We ran r2SCAN+rVV10 on AcIn₂RbCl₆ (space group #146) and found that its valence-band hole effective mass within the ab plane is 3.2 m0 and its effective hole mass along the crystallographic c axis is 4.8 m0.
When Cr₃CoNa₃O₈ (space group #166) is calculated with DFT-HSE06, the calculated smallest valence-to-conduction band separation at the same k-point is 2.12 eV.
When NbPaIn₂O₈ (space group #65) is calculated with DFT-r2SCAN, the splitting of the top two valence bands is 0.00 eV.
We ran r2SCAN+rVV10 shifted to the HSE06 gap on Au₃KRb₂Sb₂ (space group #166) and found that its n(0) is 3.02, its ε∞ is 9.14, its 589 nm refractive index is 4.27, its long-wavelength birefringence is 0.027, its birefringence Δn at 589 nm is 0.041 and its photon energy hν at the 1 per micron onset of direct absorption is 1.80 eV.
When Rb2YPuTe4 (space group P2/m) is calculated with DFT-HSE06, the calculated smallest valence-to-conduction band separation at the same k-point is 1.96 eV.
We ran r2SCAN+rVV10 on C₁₂H₁₀F₃N₃O (space group #2) and found that its mean Bader charge on carbon atoms is 0.41 e, its mean Bader charge on hydrogen atoms is 0.12 e, its mean Bader charge on oxygen atoms is -1.25 e, its mean Bader charge on nitrogen atoms is -0.97 e and its mean Bader charge on fluorine atoms is -0.69 e.
When Pd₅Zr₄Ca (space group #123) is calculated with DFT-r2SCAN, the shear modulus is 29.5 GPa, the modulus of elasticity in tension is 80.9 GPa, the Poisson's ratio (μ) is 0.37, the density is 7.98 g/cm³, the bulk modulus under hydrostatic loading is 107 GPa and the universal elastic anisotropy index is 0.19.
We ran DFT-r2SCAN on MgNi4Sn5 (space group C2/m) and found that its real part of the dielectric function at 633 nm is -6.3 and its imaginary permittivity ε″ at 633 nm is 21.
When BiAsF₈ (space group #11) is calculated with r2SCAN+rVV10, the Bi 6s PDOS per atom integrated over occupied states is 1.9, the normalized first moment of the occupied Bi 6s projected density of states about the VBM is -6.71 eV, the Bi 6p PDOS per atom integrated over occupied states is 0.9, the normalized first moment of the occupied Bi 6p projected density of states about the VBM is -3.50 eV, the As 4s PDOS per atom integrated over occupied states is 0.6 and the normalized first moment of the occupied As 4s projected density of states about the VBM is -9.49 eV.
We ran DFT-r2SCAN on Ni₂LaSrSb₂ (space group #164) and found that its average Bader volume per Sr atom is 20.0 Å^3, its average Bader volume per La atom is 22.6 Å^3, its average Bader volume per Ni atom is 19.5 Å^3 and its average Bader volume per Sb atom is 33.1 Å^3.
We ran r2SCAN+rVV10 on C2H6Ag2N12 (space group C2/c) and found that its b-axis electron effective mass is 7.8 m0 and its electron effective mass along c is 12 m0.
When SnZn₃La₄ (space group #166) is calculated with DFT-r2SCAN, the worst-axis resistivity scaling figure of merit ρ0 × λ is 25.9 ×10⁻¹⁶ Ω m².